reduced-density amorphous InGaZnO₄ (ρ = 4.75 g cm⁻³), O atom (bonded to 1 In, 1 Ga and 1 Zn at 1.80 to 2.13 Å), no defects, quench #7 by DFT (r2SCAN) (remark: such values missed their lab check; a learned potential made the glass) -> NQCC C_Q for ¹⁷O -4.92 MHz, EFG asymmetry parameter η 0.84
amorphous In₂O₃, O atom (bonded to 4 In; 2.66 Å from the defect) at an O vacancy (charge 0; the missing O was bonded to 4 In; nearest metals In at 1.6 Å, In at 2.1 Å, In at 2.1 Å and In at 2.7 Å) by LAK on r²SCAN geometries (remark: such values missed their lab check; a learned potential made the glass; it may ionize in a larger cell) -> NQCC C_Q for ¹⁷O 1.58 MHz
amorphous In-Ga-Zn-O (In:Ga:Zn = 5:1:6), O atom (bonded to 1 In and 3 Zn; 3.63 Å from the defect) at an O vacancy holding one H (charge +1; as H on metal; the missing O was bonded to 3 In; nearest metals In at 2.1 Å, In at 2.3 Å, In at 2.6 Å, In at 2.9 Å and In at 3.3 Å) by HSE06 on r²SCAN geometries (remark: such values missed their lab check; a learned potential made the glass) -> NQCC C_Q for ¹⁷O 1.48 MHz